At the r²SCAN level, Pd₃InBi₂ [Cmcm] shows a Pd 4d orbital occupancy per atom of 9.3, an occupied Pd 4d band center relative to the Fermi level of -3.20 eV, an In 5s orbital occupancy per atom of 1.3, an occupied In 5s band center relative to the Fermi level of -5.62 eV, an In 5p orbital occupancy per atom of 1.8 and an occupied In 5p band center relative to the Fermi level of -3.03 eV.